GGA-PBEsol gives Al at the Mg position (AlMg) (site 3 of 3) in tetragonal Mg$_{5}$Pd$_{4}$Sn [No. 123] (1/20 substitution) an electronic density of states near the Fermi level (within about 0.4 eV) of 0.325 states/eV per atom.